Computed values

magnesium telluride in Pmmn, (010)-oriented surface, film 21.0 angstroms in thickness by HISS+SOC -> computed E_g (direct) 3.367 eV; vs experiment: bulk MgTe (zincblende, F-43m): band gap = 3.4 eV (direct, low temperature)
NiCu in P63/mmc, (10-10)-oriented surface, film 8.6 angstroms in thickness by WC (remark: doubtful: the smearing may have much effect on the result) -> net magnetization 0.00 μB per atom
PdSbF6 in Fm-3m, neutral Pd vacancy, 32-atom cell by r2SCAN+SOC -> electronic density of states near the Fermi level (within about 0.4 eV) 0.464 states/eV per atom
Ti2ZnO in P21/m, neutral zinc vacancy, supercell size: 32 atoms, reference: pure elements by PBEsol (remark: doubtful: it relaxed to a cell whose proportions differ from the given one's by over 8%) -> defect formation enthalpy ΔH_f 2.12 eV
MnIr3Al2 in P4/mmm, neutral manganese vacancy, 24-atom supercell by optB86b-vdW+SOC -> electronic density of states near the Fermi level (within about 0.4 eV) 0.462 states/eV per atom, total magnetic moment per cell 3.293 μB, maximum local spin moment 3.269 μB, largest orbital moment magnitude on any atom 0.088 μB
Au6Sn2Bi in C2/c, (001)-oriented surface, film 7.0 angstroms in thickness by vdW-DF2 (remark: doubtful: it includes the strain energy of another functional's geometry) -> surface energy σ 0.28 J m-2
MAX-phase Ti2GaN, nickel-on-gallium substitution, 1 out of 8 by PET-OMat-S (machine-learned potential) -> substitution energy E_sub 1.05 eV
NbRh8 in I4/mmm, (001) surface, 5.7 Å film by PBEsol -> electron work function 4.90 eV